* L10 NiPd (1 1 0) surface, 11.5 Å slab: PBE surface energy σ 1.7 J m-2
* TiWC (11-20) surface (space group P3m1, trigonal), 6.0 Å slab: LDA N(E) within ~0.2 eV of EF 0.889 states/eV per atom
* NiIrGe (space group P4/nmm, tetragonal), Co_Ni defect, Co doping level: 25%: vdW-DF2 spin polarization ratio near the Fermi energy -13.56 %, net spin magnetization integrated over the cell 1.692 μ_B, largest on-site spin moment 1.012 μ_B
* ZrNbCN (11-20) surface (space group P3m1, trigonal), 6.2 Å slab: PBEsol surface energy σ 3.2 J m-2
* SnSb2Se2Te2 (space group R3m, rhombohedral), two-dimensional (2D) nanosheet, 2 ML: SevenNet-l3i5+D3(BJ) (machine-learned potential) cleavage energy 0.5 J m-2
* InGaScAlO6 (space group R3, rhombohedral): MACE-MPA-0 (machine-learned potential) VRH shear modulus G 81.44 GPa, E_Hill 210.1 GPa, C11 322.4 GPa, C12 150.1 GPa, C13 91.24 GPa, C33 231.6 GPa
* Mo2S3Se (space group P-1, triclinic), Fe_Mo defect (next to 4 S and 2 Se), 1 out of 8: PBE+D3(BJ) substitution energy 2.6 eV
* Pt3SSe5, neutral Pt_Se defect (site 3 of 5) in a sheet, 27-atom cell, chemical potentials of the pure elements: r2SCAN (remark: doubtful: it includes the strain energy of another functional's geometry) E_form 2.0 eV